Computed values

Mg₃Au(0001) surface [P6₃/mmc, No. 194], t_film = 12.8 Å; DFT (PBE); surface energy σ: 0.87 J m-2
ordered Hf₀.₇₅Ti₀.₂₅O₂ [I4̄2m, No. 121]; PBE0; computed band gap: 5.75 eV
Li2RhGa [F-43m]; DFT (PBEsol); formation energy from the elements: -0.45 eV per atom
Sn₂GeSe₆ [C2/m, No. 12]; MACE-MPA-0+D3(BJ) (machine-learned potential); mean atomic volume: 24.4 Å^3/atom
calcite-type AlBO₃, Pb-for-Al substitution, 1-in-8 replacement; DFT (PBE); lattice constant a: 4.582 Å; length of lattice vector c: 14.40 Å; doped-site bond distance d_avg, averaged over the 6 nearest neighbours: 2.285 Å; relative change in volume per atom: 7.102 %
GeSb2Se4 [R3m]; rev-vdW-DF2; softest optical mode frequency at q = 0 (negative if unstable): 40.54 1/cm
GdGaO3 [C2/m], (001) surface, 17.3 Å film; r2SCAN+D3(BJ); magnetization M: 1.40 Bohr magnetons per atom
rosiaite-type CaSb₂O₆(112̄0) surface, t_film = 10.5 Å; DFT (PBEsol); valence band maximum below the vacuum level: 7.21 eV
dhcp Al, neutral monovacancy (site 2 of 2), 48-atom simulation cell; DFT (PBEsol) (remark: doubtful); DOS within ~0.4 eV of E_F: 0.427 states/eV per atom
Ag₃In(112̄0) surface [P6̄m2, No. 187], t_film = 7.7 Å; r2SCAN+SOC (remark: doubtful: it includes the strain energy of another functional's geometry); surface energy σ: 0.68 J m-2
MoCoSi [F-43m], neutral Si vacancy, 24-atom cell; DFT (PBEsol) (remark: doubtful); DOS within ~0.4 eV of E_F: 0.729 states/eV per atom
Ti2CoPtSi2 [P21/m], (010) surface, 5.6 Å film; DFT (PBE) (remark: doubtful: it includes the strain energy of another functional's geometry); surface energy σ: 2.49 J m-2
ordered Mg₀.₃₇₅Zn₀.₆₂₅Te [Pmm2, No. 25], Ag-for-Zn substitution (site 3 of 3), 1-in-10 replacement; DFT (r2SCAN); lattice constant a: 4.416 Å; lattice parameter b: 17.61 Å; length of lattice vector c: 6.300 Å; doped-site bond distance d_avg, averaged over the 4 nearest neighbours: 2.748 Å; relative change in volume per atom: 0.503 %
ScAl₂GaO₆ [Cm, No. 8]; DFT (PBEsol); mean Ga–neighbor distance (4 nearest neighbors): 1.958 Å; mean Al–neighbor distance (4 nearest neighbors): 1.883 Å
Mg₂Pt₃O₈(0001) surface [R3̄m, No. 166], t_film = 9.7 Å; DFT (PBE) (remark: doubtful: it includes the strain energy of another functional's geometry); surface energy σ: 0.87 J m-2
rock-salt NbC(110) surface [Fm3̄m, No. 225], t_film = 9.4 Å; DFT (PBEsol); surface energy σ: 3.33 J m-2 [measured: NbC (Fm-3m): mean surface energy 2.35 J/m²]